First-principles data

At the vdW-DF3-opt1 level, TaCo2Cu (P4/mmm) (remark: doubtful: the average over energy may be far from the value at the Fermi level itself, and can even change the other way) shows an electronic DOS in a window of about ±0.4 eV centered on the Fermi energy of 0.291 states/eV per atom.
At the HSE12 level, an Ag-on-Au substitution (next to 8 Au and 6 Mg) in Mg2Au4Sn (C2/m) (1 in 24) (remark: doubtful) shows an electronic DOS in a window of about ±0.4 eV centered on the Fermi energy of 0.237 states/eV per atom.
At the DFT (r2SCAN) level, a Pd-on-Mo substitution in β-MoB2 (25% Pd) shows an electronic DOS in a window of about ±0.4 eV centered on the Fermi energy of 0.193 states/eV per atom.
According to r2SCAN+SOC, MgLa2Au3Ga4 (P-4m2) has an electronic DOS in a window of about ±0.4 eV centered on the Fermi energy of 0.462 states/eV per atom.
According to DFT (r2SCAN), a Pt-on-Pd substitution in Sr2PdSn3 (Fmmm) (1 in 4) has an electronic DOS in a window of about ±0.4 eV centered on the Fermi energy of 0.413 states/eV per atom.
According to HISS, AlInB4N2Sb4 (Cm) (remark: doubtful: the average over energy may be far from the value at the Fermi level itself, and can even change the other way) has an electronic DOS in a window of about ±0.4 eV centered on the Fermi energy of 0.041 states/eV per atom.
According to DFT (r2SCAN), a neutral C interstitial in Mg3Ni2Ga (Fd-3m) (24-atom cell) has an electronic DOS in a window of about ±0.4 eV centered on the Fermi energy of 0.416 states/eV per atom.
At the r2SCAN+SOC level, Ti3MoC3N (Cm) shows an electronic DOS in a window of about ±0.4 eV centered on the Fermi energy of 0.348 states/eV per atom.
According to HSE03, Pd substituting for Ir in LaCuIrGe2 (I-4m2) (1 in 5) has an electronic DOS in a window of about ±0.4 eV centered on the Fermi energy of 0.481 states/eV per atom.
At the hybrid DFT (HSE06) level, a neutral La antisite on the Ba site (8-fold site) in Ba3LaAu4 (P4/mmm) (32-atom cell) shows an electronic DOS in a window of about ±0.4 eV centered on the Fermi energy of 0.657 states/eV per atom.
According to r2SCAN+D3(BJ)-ATM, a neutral missing Zn atom in Zr4ZnO2 (P2_1/m) (28-atom cell) has an electronic DOS in a window of about ±0.4 eV centered on the Fermi energy of 0.479 states/eV per atom.
At the DFT (PBEsol) level, Ru substituting for Rh in MgRh2NiC (P4/mmm) (1 in 12) shows an electronic DOS in a window of about ±0.4 eV centered on the Fermi energy of 0.507 states/eV per atom.
According to DFT (LDA), Ta substituting for Y in YScPt2 (P21/m) (1 in 8) has an electronic DOS in a window of about ±0.4 eV centered on the Fermi energy of 0.550 states/eV per atom.
According to hybrid DFT (HSE06), a neutral missing Pd atom (site 1 of 4) in BaCa3Pd8 (P3m1) (36-atom cell) has an electronic DOS in a window of about ±0.4 eV centered on the Fermi energy of 0.243 states/eV per atom.
According to hybrid DFT (HSE06), a P-on-C substitution (site 4 of 6) in Sn3Si5C6Ge2 (P1) (1 in 12) (remark: doubtful: the cells may differ in a second way, such as a distortion that only some of them made, so their differences needn't come from the stated change) has an electronic DOS in a window of about ±0.4 eV centered on the Fermi energy of 0.139 states/eV per atom.
At the r2SCAN+rVV10 level, an Au-on-Ag substitution in FePd9Ag2 (P4/mmm) (1 in 4) shows an electronic DOS in a window of about ±0.4 eV centered on the Fermi energy of 0.821 states/eV per atom, a degree of spin polarisation around EF of -26.44 %, a M_tot per cell of 11.44 μB and a largest single-site spin moment (m_max) of 3.615 μB.
At the TM level, neutral interstitial Si in Si5C (P2/m) (24-atom cell) shows an electronic DOS in a window of about ±0.4 eV centered on the Fermi energy of 0.108 states/eV per atom.
At the hybrid DFT (HSE06) level, a neutral O interstitial in Ti5Te (Cmmm) (36-atom cell) shows an electronic DOS in a window of about ±0.4 eV centered on the Fermi energy of 0.738 states/eV per atom.
According to r2SCAN+rVV10, a Pt-on-Ni substitution in NiZrGeAs (P4/nmm) (1 in 8) has an electronic DOS in a window of about ±0.4 eV centered on the Fermi energy of 0.478 states/eV per atom, a degree of spin polarisation around EF of -31.04 % and a largest single-site spin moment (m_max) of 0.465 μB.
At the BLYP+U level, Ti2AlO5 (Cmcm) shows an electronic DOS in a window of about ±0.4 eV centered on the Fermi energy of 0.299 states/eV per atom.
At the r2SCAN+SOC level, Nb substituting for Ti in TiSi2 (P3212) (1 in 9) shows an electronic DOS in a window of about ±0.4 eV centered on the Fermi energy of 0.360 states/eV per atom.
At the DFT (PBEsol) level, a S-on-C substitution (site 1 of 2) in Si6C (R3m) (1 in 8) shows an electronic DOS in a window of about ±0.4 eV centered on the Fermi energy of 0.086 states/eV per atom.
According to DFT (r2SCAN), Ti3Cr3CN5 (P3m1) (remark: not the ground state) has an electronic DOS in a window of about ±0.4 eV centered on the Fermi energy of 0.366 states/eV per atom, a degree of spin polarisation around EF of 37.20 % and a largest single-site spin moment (m_max) of 2.598 μB.
At the WC level, Cd3Y3Au2Ag (P-62m) shows an electronic DOS in a window of about ±0.4 eV centered on the Fermi energy of 0.671 states/eV per atom.